Calculated properties

Task: estimate the PBE0 result for Sc3In2GaN6 (C2/m, monoclinic) (remark: doubtful: it includes the strain energy of another functional's geometry).
Answer: E_mix (ref. ScInN2 and ScGaN2, both R-3m) 21.93 meV atom⁻¹

Task: estimate the PBE result for Sc3InGa2N6 (C2/m) (remark: doubtful: it includes the strain energy of another functional's geometry).
Answer: E_mix (ref. ScInN2 and ScGaN2, both R-3m) 18.22 meV atom⁻¹